{"formula": "RuSi", "sg": "Pm-3m, cubic", "case": "freestanding (111) thin film (t = 0.42 nm), 5 atomic layers, Si-terminated on both sides, T = 300 K, transport along [10-1]", "xc": "RPBE on rescaled r2SCAN geometries", "remark": "not checked against measurements", "ballistic conductance per width (Fermi level shifted by -0.2 eV) [G₀/nm]": 3.88, "ballistic conductance per width (Fermi level shifted by -0.1 eV) [G₀/nm]": 4.15, "ballistic conductance per width (Fermi level shifted by +0.1 eV) [G₀/nm]": 5.03, "ballistic conductance per width (Fermi level shifted by +0.2 eV) [G₀/nm]": 4.15}
{"formula": "tetragonal rutile SnO2", "case": "Sn-site Sb complexed with a missing O atom, charge +1, atom: Sn with 5 O at 2.00 to 2.07 Å, 2.2 Å from the defect", "xc": "PBEsol ΔSCF on r2SCAN geometries", "remark": "such values missed their lab check, which had only other elements", "core-level Sn 3d binding-energy shift (relative to the perfect crystal) [eV]": 0.52}
{"formula": "B_Pt defect 2.3 Å below the Pt(111) surface", "case": "boron relaxes away from the ideal site", "xc": "r2SCAN+rVV10 on rescaled rev-vdW-DF2 geometries", "remark": "the same calculation in rev-vdW-DF2 missed its lab check on pure metals", "substitution energy (B taken from gaseous BH3 minus 3/2 H2, Pt returned to solid Pt) [eV]": -1.66, "segregation energy (from the like site 4.6 Å deep, negative if this site is favored) [eV]": -0.60}
{"formula": "the gas-phase dissociation GaF(OH)2 → GaF(OH) + OH", "xc": "r2SCAN-D4//ωB97X-D3(BJ)", "remark": "not checked against measurements", "bond dissociation energy at 0 K [eV]": 4.11}
{"formula": "Ru(C6H6)(chd) adsorbed on Ru(0001) precovered with 7.5 NH per nm²", "case": "1.59 nm² cell, chd: 1,3-cyclohexadiene", "xc": "rev-vdW-DF2", "net Bader charge on the adsorbate [e]": -0.02, "work function change on adsorption [eV]": -0.04, "highest harmonic wavenumber of the adsorbate [cm-1]": 3104}
{"formula": "Hf0.5Zr0.5O2 in the monoclinic P21/c phase with cation-site fractions of 6.25% Y and 3.12% Ge and a compensating O-site vacancy fraction of 1.56%", "case": "zero pressure, one Zr15Hf14Y2GeO63 SQS", "xc": "r2SCAN+rVV10", "mean Bader charge of Y [e]": 2.24, "mean Bader charge of Hf [e]": 2.72, "mean Bader charge of Zr [e]": 2.68, "mean Bader charge of Ge [e]": 2.46, "mean Bader charge of O [e]": -1.35}
{"formula": "c-Si", "case": "C substitutional complexed with a Zn substitutional, net magnetization 2 μB (q = 0), 1 μB (q = -1)", "xc": "r2SCAN", "remark": "the spin is unsure; depends on the cell's size; such values missed their lab check", "relaxation energy (charge 0, from the geometry of charge -1) [eV]": 0.06, "Huang Rhys factor (charge 0, from the geometry of charge -1)": 3.0, "effective phonon energy (charge 0, along the 0/-1 configuration coordinate) [meV]": 21, "effective phonon energy (charge -1, along the 0/-1 configuration coordinate) [meV]": 24, "emission width at 0 K (hole capture at charge -1) [eV]": 0.07}
{"formula": "tetragonal (P42/nmc) Hf0.5Zr0.5O2 with Ca on 3.12% of the cation sites and compensating vacancies on 1.56% of the O sites", "case": "clamped to the polar phase's (001) plane at -1% biaxial strain, in its own lowest orientation, one quasi-random Zr16Hf15CaO63 cell", "xc": "LDA", "remark": "not checked against measurements", "shortest edge of the pseudocubic cell [Å]": 4.951, "middle edge of the pseudocubic cell [Å]": 5.040, "longest edge of the pseudocubic cell [Å]": 5.147}
{"formula": "CH3CH2OH adsorbed on Mo(110) precovered with 1.8 CH2CHCHCH2 per nm²", "case": "1.12 nm² cell", "xc": "rev-vdW-DF2", "net Bader charge on the adsorbate [e]": -0.06, "work function change on adsorption [eV]": -0.56, "highest harmonic wavenumber of the adsorbate [cm-1]": 3028}
{"formula": "YRe4Si2", "sg": "P42/mnm", "case": "r2SCAN structure", "xc": "r2SCAN + SOC", "product ρλ of resistivity and mean free path (constant mean free path, along a) [×10⁻¹⁶ Ω m²]": 25.2, "product ρλ of resistivity and mean free path (constant mean free path, along c) [×10⁻¹⁶ Ω m²]": 10.9, "product ρλ of resistivity and mean free path (constant mean free path, from the conductivity's mean over directions) [×10⁻¹⁶ Ω m²]": 17.5}
{"formula": "GaCl3(ads) on clean W(110)", "case": "undissociated, 0.88 molecules/nm²", "xc": "r2SCAN+rVV10", "remark": "this method missed its lab check; counts from the monomer, though the vapour can be largely dimers; at best metastable, as a reacted form is lower in r2SCAN+rVV10", "adsorption energy (negative if bound) [eV]": -2.99}
{"formula": "SiCl2CH2CHCH2/CoSi2(111) (Si-terminated)", "xc": "rev-vdW-DF2", "net Bader charge on the adsorbate [e]": -0.66, "work function change on adsorption (one adsorbate per 1.12 nm²) [eV]": -0.20, "highest harmonic wavenumber of the adsorbate [cm-1]": 3020}